Calculated properties

Calculations on the aqueous cleavage of the Si-C bond of Si(OH)-CH2 at a corner of the cage Si4(CH2)6, whose other corners bear H (a cluster model of SiC) by water (explicit solvation +3 H2O, pure water, dissociative mechanism) with r2SCAN-D4/SMD//B3LYP-D4 (remark: this method missed its lab check) yield a Gibbs energy of the reactant complex relative to the separated reactants (25 °C) of 14.5 kJ/mol, a Gibbs energy of the first transition state relative to the separated reactants (Si-C breaks and 3 H transfers, 25 °C) of 182.8 kJ/mol, a Gibbs energy of the intermediate relative to the separated reactants (with the bond broken and nothing in its place, 25 °C) of 92.0 kJ/mol and a Gibbs energy of the product complex relative to the separated reactants (25 °C) of -58.2 kJ/mol. Calculations on the attack of aqueous F⁻, accompanied by NH<sub>4</sub>⁺, on SiGe (modeled by the GeH(SiH<sub>3</sub>)<sub>2</sub>-SiH<sub>3</sub> cluster) with rupture of the Ge–Si bond (adduct-free direct pathway, 1 M etchant as a preformed complex, 3 added explicit waters) with r2SCAN-D4/SMD//B3LYP-D4 (remark: this method missed its lab check) yield a Gibbs energy of the reactant complex relative to the separated reactants (25 °C) of 27.5 kJ/mol, a Gibbs energy of the first transition state relative to the separated reactants (Ge-F forms, Ge-O forms and Ge-Si breaks, 25 °C) of 183.0 kJ/mol, a Gibbs energy of the intermediate relative to the separated reactants (with the bond broken and a new group on the center, 25 °C) of 179.2 kJ/mol, a Gibbs energy of the second transition state relative to the separated reactants (H transfer, 25 °C) of 169.1 kJ/mol and a Gibbs energy of the product complex relative to the separated reactants (25 °C) of 61.0 kJ/mol. Calculations on the aqueous oxidation of the Si-B bond of SiH2(OH)-BH3⁻ (a cluster model of boron-doped silicon) by H2O2 with NH3 (concerted oxidation pathway, 3 extra explicit waters, 1 mol L⁻¹ pre-associated etchant) with PBE0-D3(BJ)/SMD//B3LYP-D4 (remark: this method missed its lab check) yield a Gibbs energy of the reactant complex relative to the separated reactants (25 °C) of 17.9 kJ/mol, a Gibbs energy of the transition state relative to the separated reactants (Si-O forms, B-O forms, Si-B breaks and O-O breaks, 25 °C) of 100.5 kJ/mol and a Gibbs energy of the product complex relative to the separated reactants (25 °C) of -450.4 kJ/mol. Calculations on the aqueous cleavage of the Ge-O bond of Ge(GeH3)3-OH (a cluster model of germanium) by OH⁻ (with 3 extra explicit water molecules and 1 M etchant, via an associative route) with LC-ωPBE-D3(BJ)/SMD//B3LYP-D4 (remark: this method missed its lab check) yield a Gibbs energy of the reactant complex relative to the separated reactants (25 °C) of 15.4 kJ/mol, a Gibbs energy of the intermediate relative to the separated reactants (adduct, 25 °C) of 38.1 kJ/mol, a Gibbs energy of the second transition state relative to the separated reactants (Ge-O breaks and H transfer, 25 °C) of 37.7 kJ/mol and a Gibbs energy of the product complex relative to the separated reactants (25 °C) of 13.8 kJ/mol.